Simulation summary

Sr2NbPbO6 (space group No. 123) by PBE → frequency of the lowest Γ-point optical mode (negative values denote imaginary frequencies) -206.4 1/cm
MoSSe (space group No. 186), +1.5% (0001) biaxial strain by PBE+D3(BJ) → frequency of the lowest Γ-point optical mode (negative values denote imaginary frequencies) 31.27 1/cm, direction-averaged optical dielectric constant 13.92
1T-HfSe2 (space group P-3m1) by PET-OMat-S+D3(BJ) (machine-learned potential) → frequency of the lowest Γ-point optical mode (negative values denote imaginary frequencies) 88.43 1/cm
ZrCrN2 (space group No. 123) by MACE-MPA-0 (machine-learned potential) → frequency of the lowest Γ-point optical mode (negative values denote imaginary frequencies) 128.6 1/cm